Computed values

We ran PBEsol ΔSCF on r2SCAN+rVV10 geometries on a surface Co atom (bonded to H and 9 Co, and to C of the adsorbate; level with the adsorbate-free surface's top heavy atom) beside the adsorbed product of the step NMe2* → MeN=CH2* + H* (earlier: NMe2 is adsorbed alone) on clean Co(0001) (coverage = 1.19/nm2) (remark: its lab check passed, but had no case like this; the product may have lower forms; about the mean of a spin-split line) and found that its Co 2p3/2 binding energy shift relative to the substrate peak is -0.09 eV.